formula & space group & theory & energy per atom referenced to the I$\bar{4}$ atomic arrangement [meV atom⁻¹] \\
\hline
Hg$_2$GeSiAs$_4$ & Aem2 & PBEsol & 38.49 \\